Simulation summary

FrLiCdTeSe (C222₁, orthorhombic) / PBEsol / electron effective mass m* 0.15 m₀
NaLiCu₂S₂ (Imm2, orthorhombic) / optB88-vdW / electron effective mass m* 0.12 m₀
BiSbNb2O8 (Cm) / HISS / electron effective mass m* 1.05 m₀
MoW3N8 (P-6m2) / r2SCAN+rVV10+SOC / electron effective mass m* 0.54 m₀
Th₄N₄ClF₃ (Cm, monoclinic) / r²SCAN (remark: doubtful) / electron effective mass m* 0.73 m₀
TlSrSCl (R3m, rhombohedral) / TASK / electron effective mass m* 1.24 m₀
Ra₂SeF₂ (I4/mmm, tetragonal) / MS-PBEl / electron effective mass m* 0.27 m₀
In2GaAl2P5 (I-4m2) / vdW-DF-cx / electron effective mass m* 0.24 m₀
ZnHgC₄N₄Se₃S (P1, triclinic) / r²SCAN / electron effective mass m* 1.58 m₀
GaAlPSb (Pmm2) / PBEsol (remark: doubtful: the gap is so narrow that the bands may be inverted) / electron effective mass m* 0.15 m₀
ZnCdHfO₄ (Amm2, orthorhombic) / LDA / electron effective mass m* 0.27 m₀
SrAg₂S₂ (P3̄m1, trigonal) / r²SCAN / electron effective mass m* 0.20 m₀
BaSrY4O8 (F-43m) / WC / electron effective mass m* 0.43 m₀
Au₂CdSiS₄ (I4̄2m, tetragonal) / r²SCAN / electron effective mass m* 0.11 m₀
Tl₂PbCl₆ (P3̄m1, trigonal) / HISS+SOC / electron effective mass m* 0.74 m₀
CsNaHgSe₂ (I4̄m2, tetragonal) / TASK / electron effective mass m* 0.28 m₀